First-principles data

r2SCAN with spin–orbit coupling predicts that conduction electrons in BaCu₂SiS₄ in No. 23 has a 600 K Seebeck coefficient when doped to 1e+18 carriers per cubic centimeter of -495 μV/K, a 600 K Seebeck coefficient when doped to 1e+19 carriers per cubic centimeter of -300 μV/K, a 600 K Seebeck coefficient when doped to 1e+20 carriers per cubic centimeter of -136 μV/K and a 600 K Seebeck coefficient when doped to 1e+21 carriers per cubic centimeter of -56 μV/K.
r2SCAN with spin–orbit coupling predicts that valence-band holes in Rb₃Nb(O₂)₄ in No. 121 (remark: The holes are so heavy that they may hop rather than move in bands, which the calculation assumes) has a 600 K Seebeck coefficient when doped to 1e+18 carriers per cubic centimeter of 798 μV/K, a 600 K Seebeck coefficient when doped to 1e+19 carriers per cubic centimeter of 600 μV/K, a 600 K Seebeck coefficient when doped to 1e+20 carriers per cubic centimeter of 401 μV/K and a 600 K Seebeck coefficient when doped to 1e+21 carriers per cubic centimeter of 202 μV/K.